Calculated properties

| formula | system | method | remark | Pt 4f7/2 core-level binding energy relative to EF (calibrated against one experimental peak) [eV] | XPS chemical shift of Pt 4f7/2 from the substrate component [eV] |
|---|---|---|---|---|---|
| Pt(111) (clean surface) | surface Pt atom (bonded to 9 Pt, and to Cl of the adsorbate; level with the adsorbate-free surface's top heavy atom; one of 3 alike) beside the adsorbed product of the step SiCl4 → SiCl3* + Cl*, surface concentration Γ = 0.94 nm⁻² | PBEsol ΔSCF on r2SCAN+rVV10 geometries | its lab check passed, but had no case like this; the program warned about the relaxation's electronic state; the product may have lower forms | 70.93 | -0.14 |